According to RPBE//rev-vdW-DF2, loss of one H atom from adsorbed SiHBr2 to the surface, forming SiBr2* and H*, on Si-terminated MoSi2(112) in the tetragonal phase (remark: not checked against measurements) has a ΔE_r (each adsorbed species calculated separately) of -0.12 eV.

According to rev-vdW-DF2, the reaction Ru(CH2CHCHCH)* → Ru* + CH2CHCHCH* on Ru(0001) (remark: this method puts whole depositions too far uphill) has a ΔE_r (each adsorbed species calculated separately) of -0.21 eV.

According to optB88-vdW//rev-vdW-DF2, *CH3CH → *CH2CH + *H over Rh(211) (remark: not checked against measurements) has a ΔE_r (each adsorbed species calculated separately) of -0.17 eV.

According to rev-vdW-DF2//r2SCAN+rVV10, the etch step (*Si)2(*SiI)SiI + I(g) → (*Si)2SiI2 + *SiI• (I• breaking the Si-Si dimer bond) on Si(100)-(2×1) slab fully I-capped at the dimers, one I per dimer atom (1.18 nm² cell) (remark: not checked against measurements; a ligand bridges two atoms, which the equation doesn't show; includes the strain of a crowded layer; its electronic state is in doubt; without the halogen atom's spin-orbit coupling) has an energy of the product relative to the separated reactants of 0.72 eV.

At the r2SCAN+rVV10//rev-vdW-DF2 level, the reaction CH3C(C)(CH3)NH2* → CH3C(C)(CH2)NH2* + H* on Co(0001) (remark: not checked against measurements) shows a ΔE_r (each adsorbed species calculated separately) of 0.29 eV.

At the r2SCAN+rVV10//rev-vdW-DF2 level, bromine transfer from adsorbed TaNBr3 to the N-terminated ε-TaN(10-11) surface to form adsorbed TaNBr2 (remark: this method puts whole depositions too far uphill) shows a ΔE_r (each adsorbed species calculated separately) of -0.75 eV.

According to optB88-vdW//rev-vdW-DF2, the splitting of surface-bound Mo(NH2)Br4 into surface-bound Mo(NH2)Br3 and one bromine adatom on the (001) face of beta-Mo2N terminated by molybdenum and nitrogen (remark: this method puts whole depositions too far uphill) has a ΔE_r (each adsorbed species calculated separately) of -0.89 eV.

According to r2SCAN+rVV10//rev-vdW-DF2, the Cl detachment step Al(CH3CH(CH2)CH3)2Cl(ad) → Al(CH3CH(CH2)CH3)2(ad) + Cl(ad) on the Al-terminated theta-CuAl2(001) slab (remark: this method puts whole depositions too far uphill) has a ΔE_r (each adsorbed species calculated separately) of 0.43 eV.

According to rev-vdW-DF2, dissociation of adsorbed HCN into CN* and H* on Si-terminated NiSi2(111) (remark: not checked against measurements) has a ΔE_r (each adsorbed species calculated separately) of -0.07 eV.

At the HSE06-D3(BJ)//r2SCAN+rVV10 level, the reaction SiCl4 → SiCl3* + Cl* on dried amorphous SiO2, with strained, exposed Si and 1.4 free OH per nm² (1.45 nm² cell) (remark: not checked against measurements; one patch of a glass that a learned potential made; the slab has a lower form) shows a reaction energy with the products still adsorbed, referenced to the separated reactants of -3.54 eV.

At the PBE0-D3(BJ) on r2SCAN+rVV10 geometries level, the reaction Si-C + H2O → Si-OH + H-C of one molecule with one Si-C bond in a-SiCN:H with 21 at.% H (modeled as Si46N32C26H28) (at one 2.08 Å bond picked as typical, with the attacked Si bonded to 1 H, 1 N and 2 C, and the leaving C to 1 H and 3 Si at angles of 93°, 120° and 138° to the bond) (remark: the same calculation in r2SCAN+rVV10 missed its lab check on reaction energies; the glass is a bond-switching model; other bonds change too; this glass's gap and easiest reactions may be those of defects) shows a product-state energy with the free molecule plus empty glass as the zero of energy (negative = more stable) of -1.37 eV.

At the r2SCAN+rVV10//rev-vdW-DF2 level, the dissociation of SiH2OCH(CH2N(CH3)2)(CH3)* into dmap* and SiH2* on Ni/Si-terminated NiSi(111) (dmap: 1-dimethylamino-2-propoxide) (remark: not checked against measurements) shows a ΔE_r (each adsorbed species calculated separately) of -0.52 eV.

According to optB88-vdW//r2SCAN+rVV10, the reaction Si(nPr)(OMe)3 → Si(nPr)(OMe)2* + OMe* (Si(nPr)(OMe)3 = trimethoxy(propyl)silane) on amorphous Ta2O5 with 4.7 OH/nm² (1.27 nm² cell) (remark: not checked against measurements; one patch of a glass that a learned potential made; the slab has a lower form) has a ΔE_rxn (separated reactants → adsorbed products, surface annealed) of -1.66 eV.

According to RPBE//r2SCAN+rVV10, the etch step *GaCl + *N + HF(g) + H2O(g) → *GaCl-F + *N-H + H2O(g) (HF splitting its H-F bond over GaCl and N, with H2O as the proton's relay) on GaN(0001), with three Cl for every four top Ga atoms (at a site where one N atom starts bonded to Ga at 1.93, Ga at 1.94, Ga at 1.95, Ga at 1.98 Å, 1.05 nm² cell) (remark: not checked against measurements; other bonds change too; the polar slab has an unscreened field; the product isn't quite the equation's) has a reaction energy at infinite separation of both reactants and products of 1.41 eV, a reaction energy to the adsorbed products, referenced to the separated reactants, excluding desorption of 1.24 eV and a desorption energy of the volatile product of 0.16 eV.

At the RPBE//rev-vdW-DF2 level, Si2H6(a) → SiH3SiH2(a) + H(a) on the Mo(110) surface with a preadsorbed chlorine density of 5.3 atoms/nm² (1.12 nm² cell) (remark: not checked against measurements; an adsorbate has partly split; it may split as it lands; the layer rearranges into a higher form than its reference, and a lower one may exist; an adsorbed state may be short-lived) shows a ΔE_r (each adsorbed species calculated separately) of 0.17 eV.

According to optB88-vdW//rev-vdW-DF2, the decomposition of surface-bound Al(CH3CH(CH2)CH3)(Me-amd) to adsorbed Al(CH3CH(CH2)CH3) and adsorbed N,N'-dimethylacetamidinate on the Al/Ir-terminated (110) face of IrAl (Me-amd: N,N'-dimethylacetamidinate) (remark: this method puts whole depositions too far uphill) has a ΔE_r (each adsorbed species calculated separately) of 0.30 eV.